| compound | space group | case | functional | density of states within about 0.4 eV of the Fermi level [states/eV per atom] |
|---|---|---|---|---|
| TiMoTe4 | Pmn21 | - | r2SCAN+D3(BJ) | 0.627 |
| Pd5CdAs | P4/mmm, #123 | - | revPBE | 0.383 |
| alpha-LiBi | - | substitutional Zn on the Li site, 25% Zn doping | r2SCAN meta-GGA | 0.348 |
| ordered W0.5Mo0.5TeS | - | 2D form | DFT (PBE) | 0.257 |